We ran r2SCAN meta-GGA on MgO (space group No. 225) (under (111)[1̄1̄2] shear, all other stress components relaxed) (remark: past the first instability in r2SCAN) and found that its min. phonon freq. (17.5% shear strain, small-supercell q-points, excl. Γ acoustic modes, imaginary if < 0) is -3.42 THz and its min. phonon freq. (21% shear strain, small-supercell q-points, excl. Γ acoustic modes, imaginary if < 0) is -4.99 THz.

We ran scalar-relativistic Hartree-Fock on the nickel–zirconium neutral-atom pair in isolation (ΔE = E_pair − ΣE_atom, lowest electronic state identified) (remark: not checked against measurements) and found that its two-body interaction energy at 1.2 Å separation is 42.41 eV, its two-body interaction energy at 1.3 Å separation is 27.39 eV, its two-body interaction energy at 1.4 Å separation is 18.27 eV, its two-body interaction energy at 1.5 Å separation is 12.88 eV, its two-body interaction energy at 1.6 Å separation is 9.746 eV and its two-body interaction energy at 1.8 Å separation is 5.704 eV.

We ran rev-vdW-DF2//r2SCAN+rVV10 on the reaction Zr* + 4 F* + 2 pyridine(g) → Zr vacancy + ZrF4(py)2(g) (py = pyridine) at a top Zr atom (originally bonded to 6 F) on β-ZrF4(100) (1.54 nm² cell) (remark: not checked against measurements) and found that its net reaction energy per atom removed is 0.66 eV.

We ran r2SCAN with HSE06 band edges on a substitutional Pt impurity at the Ge site (Pt_Ge) in GeSi₃ (space group No. 115) (chemically ordered alloy) (remark: a charge may not be stable; this method missed its lab check) and found that its lowest stable charge state is -1 e.

We ran DD-r2SCAN on a substitutional Re impurity at the Hf site (Re_Hf) in monoclinic HfO₂ (lowest-energy structure taken separately for each charge) (remark: the supercell may bias an open shell's anisotropy; not checked against measurements) and found that its min eig(P_ij), elastic dipole tensor, q = -1, E_F − E_VBM = 0 (positive for expansion) is -4.3 eV, its intermediate principal value of the elastic dipole tensor (positive = expansive) for charge state -1, Fermi level at the VBM is 3.1 eV and its largest principal value of the elastic dipole tensor in charge state -1 with the Fermi level at the VBM (positive for lattice expansion) is 6.9 eV.

We ran HSE06 on r2SCAN geometries on an O atom (bonded to 1 In, 1 Ga and 1 Zn at 1.83 to 2.18 Å) in amorphous InGaZnO4 (defect-free, quenched sample 4) (remark: such values missed their lab check; a learned potential made the glass) and found that its ¹⁷O quadrupolar coupling constant C_Q is 5.50 MHz.

We ran r2SCAN+rVV10 on t-phase (P42/nmc) HfO₂ with Gd and Ti dopants on 6.25% and 3.12% of the cation sites and compensating vacancies on 1.56% of the O sublattice (fully relaxed Hf₂₉Gd₂TiO₆₃ supercell, one special quasi-random structure) and found that its ECN(Gd) is 7.8, its mean interatomic distance from Gd to its bonded neighbors is 2.345 Å, its ECN(Hf) is 6.7, its mean interatomic distance from Hf to its bonded neighbors is 2.137 Å, its ECN(Ti) is 4.4 and its mean interatomic distance from Ti to its bonded neighbors is 1.886 Å.

When the fourth transition state in the aqueous cleavage of the Si-N bond of Si(NH2)3-NHSiH3 (a cluster model of silicon nitride) by water (helped by acetic acid) (3 further explicit waters, etchant at 1 mol/L, associative path; at this point: Si-N breaks) is calculated with B3LYP-D4/C-PCM, the length of the Si–N bond to the leaving group is 2.839 Å and the abs(ν_imag) is 62 cm⁻¹.

When the addition channel of the gas-phase RuOF₄ + H₂ reaction leading to RuH(OH)F₄ is calculated with ωB97X-D3(BJ) (ωB97X-V for some structures) (remark: spin-contaminated; a species has a lower, rearranged form), the reaction entropy change ΔS at 298 K and a pressure of 1 bar is -63.9 J/(mol K) and the ΣZPE(products) − ΣZPE(reactants) is 11.7 kJ mol⁻¹.

When an O atom (bonded to 1 In, 1 Ga and 1 Zn; 3.87 Å from the defect) at interstitial H (charge -1; as a hydroxyl; nearest metals Ga at 2.3 Å, Zn at 2.6 Å, Ga at 2.7 Å, Zn at 2.9 Å and Zn at 3.3 Å) in In-Ga-Zn oxide (amorphous, 1:3:2 metal atomic ratio) is calculated with r2SCAN meta-GGA (remark: not checked against measurements; a learned potential made the glass; metals trap two of the electrons, and in HSE06 such forms are almost never as stable as charge +1; without the cell's charged background, about 0.2 eV higher per unit of positive charge; with the core hole its sign may differ), the initial-state O 1s binding energy relative to the average for oxygen in the defect-free film is -0.91 eV and the O 1s binding energy shift in the initial-state approximation, relative to the same atom without the defect is -0.07 eV.

When Ga-site-doped GaAs (F-43m) with 6.9×10²⁰ Sn atoms per cm³ (3.12% of that sublattice) (periodically doped with neutral impurities, r2SCAN cell parameters from before doping, excluding SOC) is calculated with HSE06 on r2SCAN geometries (remark: not checked against measurements; the sampled k-points may miss some valleys), the E_F − E_C is 0.699 eV.

We ran r2SCAN meta-GGA on C on Si's site next to N on C's site in 4H-SiC (space group P63mc) (4H polytype, charge +1, on the Si site with 4 C at 1.88 to 1.89 Å and the C site with 4 Si at 1.88 to 1.90 Å) and found that its net Bader charge of one carbon atom located 1.3 Å from the centre of the defect is 0.03 e, its mean Bader charge on 3 C atoms at 2.1 Å from the defect centre is -1.81 e, its mean Bader charge on 3 Si atoms at 2.4 Å from the defect centre is 2.82 e, its mean Bader charge on 3 Si atoms at 3.1 Å from the defect centre is 2.70 e, its mean Bader charge on 2 C atoms at 3.8 Å from the defect centre is -2.74 e and its mean Bader charge on 3 Si atoms at 3.8 Å from the defect centre is 2.71 e.

When an O atom (bonded to 3 Ga; 3.44 Å from the defect) at an O vacancy (charge +2; the missing O was bonded to 3 Ga; nearest metals Ga at 2.1 Å, Ga at 2.1 Å, Ga at 2.3 Å, Ga at 2.7 Å and Ga at 3.1 Å) in amorphous Ga₂O₃ (a-Ga₂O₃) is calculated with r2SCAN meta-GGA (remark: such values missed their lab check; a learned potential made the glass), the ¹⁷O quadrupolar coupling constant C_Q is 6.08 MHz and the η (EFG) is 0.46.

We ran DD-PBE0 on HSE06 geometries on substitutional W (W_Si) in Si (charge 0, spin 1, about Td symmetry, nucleus: Si with 4 Si at 2.36 Å, 3.88 Å from the atom with the most spin, mean of 12 alike) and found that its Voronoi spin population of the atom is 0.019 electrons.

When the reaction Ir(cyclo[CCH2CH2CHCHCH2CH2CH])(Cp)* → Ir(Cp)* + cyclo[CCH2CH2CHCHCH2CH2CH]* on Ir(211) is calculated with r2SCAN+rVV10//rev-vdW-DF2 (remark: this method puts whole depositions too far uphill), the reaction energy with each species adsorbed separately is -0.90 eV.

We ran DFT-LDA on a perovskite BaTiO₃ supercell of 8 formula units with 2 Ti replaced by Ta and 1 Ba removed (clamped single-domain crystal at 0 K, lowest-energy atomic arrangement found, optimized at zero stress, space group Cm, referred to pseudocubic axes a ≤ b ≤ c) (remark: the same calculation in r2SCAN+rVV10 missed its lab check; seems to include a switch that may be irreversible; the cell is polar, so this may be a frozen ferroelectric's response) and found that its b-axis relative permittivity between −1 and +1 MV/cm is 194, its polarization change ΔP along b under a field of 1 MV/cm applied in the stiffer sense is 6.66 μC cm⁻², its stored energy density at 1 MV/cm along the b axis for the stiffer field polarity is 3.07 J/cm³, its change in polarization on applying 1 MV/cm along the softer of the ±b directions is 27.55 μC cm⁻² and its b-axis energy storage density (ESD) at 1 MV/cm in the softer sense is 5.88 J/cm³.

We ran r2SCAN meta-GGA on InGaZnO₄ in the R3m structure with 25% Sc occupancy of the Zn positions (dopant density 3.1×10²¹ cm⁻³) (Ga/Zn layer-ordered crystal, periodic neutral dopants, pristine r2SCAN cell, no SOC) (remark: not checked against measurements) and found that its E_F − E_C is 1.921 eV.

We ran transition-state theory on PBE0-D3(BJ) on the gas-phase reaction WOBr4 + SiH4 → W(O)HBr3 + SiH3Br (remark: not checked against measurements) and found that its common logarithm of the pseudo-unimolecular rate constant in s⁻¹ at 200 °C with the co-reactant at 100 Pa is -4.8, its common logarithm of the pseudo-unimolecular rate constant in s⁻¹ at 300 °C with the co-reactant at 100 Pa is -3.5 and its common logarithm of the pseudo-unimolecular rate constant in s⁻¹ at 400 °C with the co-reactant at 100 Pa is -2.6.

We ran scalar-relativistic MP2 on an isolated pair of neutral Si and Sc atoms (lowest electronic state found, relative to the separate atoms) (remark: not checked against measurements) and found that its two-body interaction energy at 0.15 Å separation is 10321.1 eV, its two-body interaction energy at 0.2 Å separation is 5910.7 eV, its two-body interaction energy at 0.25 Å separation is 3736.8 eV, its two-body interaction energy at 0.3 Å separation is 2565.8 eV, its two-body interaction energy at 0.35 Å separation is 1792.7 eV and its two-body interaction energy at 0.4 Å separation is 1259.2 eV.

When a Ga atom (with a share of the trapped electrons; neighbours O at 1.83, 1.87 and 1.89 Å; nearest metal In at 2.62 Å; 4.23 Å from the defect) at interstitial H (charge -1; as a hydroxyl; nearest metals In at 2.8 Å, In at 2.8 Å, In at 2.9 Å, In at 3.0 Å and In at 3.1 Å) in In-Ga-Zn oxide (amorphous, 2:1:1 metal atomic ratio) is calculated with HSE06 ΔSCF on r2SCAN geometries (remark: not checked against measurements; a learned potential made the glass; it may ionize in a larger cell; metals trap two of the electrons, and in HSE06 such forms are almost never as stable as charge +1; includes a lasting rearrangement of the glass; without the cell's charged background, about 0.2 eV higher per unit of positive charge), the ΔBE(Ga 2p) relative to the Ga mean in the defect-free film is -0.84 eV.

When a Zn atom (bonded to 3 O and 1 H; to 4 O without the defect; 1.84 Å from the defect) at an O vacancy holding one H (charge +1; as H on metal; the missing O was bonded to 1 In and 3 Zn; nearest metals Zn at 1.9 Å, Zn at 2.0 Å, In at 2.4 Å, Zn at 2.8 Å and Zn at 3.1 Å) in amorphous oxide of In and Zn in the atomic ratio 1:5 is calculated with r2SCAN meta-GGA (remark: not checked against measurements; a learned potential made the glass; without the cell's charged background, about 0.2 eV higher per unit of positive charge; with the core hole its sign may differ), the initial-state Zn 1s binding energy relative to the average for zinc in the defect-free film is 0.45 eV and the Zn 1s binding energy shift in the initial-state approximation, relative to the same atom without the defect is 0.72 eV.

When the ZrN/Al₀.₇₅Sc₀.₂₅N/ZrN stack in short circuit ((0001)-oriented wurtzite film, N-terminated (111) electrodes) (t = 8 cation layers, cation-ordered alloy (minority species in zigzag chains), ZrN (B1) strained to lattice-match the film, monodomain state) is calculated with HSE06 band edges on the r2SCAN+rVV10 line-up (remark: this method missed its lab check; an electrode reconstructed; an interface reacted), the Schottky barrier for electrons Φ_Bn (P away from the contact) is 3.28 eV, the n-type SBH (polarization into the interface) is 2.71 eV, the Schottky barrier for holes Φ_Bp (P away from the contact) is 1.56 eV and the φ_Bp at the interface where P points from the film into the electrode is 2.13 eV.

When CHCCHCHCC dissociation into CHCCH and CHCC on the Si-terminated (011) surface of IrSi (lattice axes b < a < c) is calculated with harmonic transition-state theory on optB88-vdW//rev-vdW-DF2 (remark: the same calculation in rev-vdW-DF2 missed its lab check on barriers), the log10(k_1/s⁻¹), forward step, T = 200 °C is -5.7, the log10(k_1/s⁻¹), forward step, T = 300 °C is -2.3, the log10(k_1/s⁻¹), forward step, T = 400 °C is 0.1 and the log10 of the reverse reaction rate per site in s⁻¹ at unit coverages and 300 °C is 4.6.

We ran HSE06 hybrid DFT on a substitutional Hf impurity at the Ge site (Hf_Ge) in zinc blende GeSi (space group No. 216) and found that its single stable charge state of the dopant is 0.00 e.